Calculated properties

crystal	space group	case	functional	result
Sn8S4SeTe3	C2/m	+2% uniaxial strain along [001], other dimensions held	MACE-MPA-0 (machine-learned potential)	strain-induced change in total energy 2.048 meV/atom; uniaxial stress σ (positive in tension) 1.115 GPa
tetragonal Ti3Mo4	I4/mmm, tetragonal	-1.6% (001) biaxial strain	EAM (force field)	strain-induced change in total energy 7.163 meV/atom; average of the two in-plane principal stresses (tension taken as positive) -4.321 GPa
trigonal In3Ga3P2As4	P3m1, trigonal	biaxially strained by +2.4% in the (11-20) plane, cell otherwise fixed	SG4	strain-induced change in total energy 11.95 meV/atom; average of the two in-plane principal stresses (tension taken as positive) 3.299 GPa
cubic tungsten (W)	Pm-3n, cubic	uniaxial strain ε = -1% along [111]	EAM (force field)	strain-induced change in total energy 1.132 meV/atom; uniaxial stress σ (positive in tension) -2.339 GPa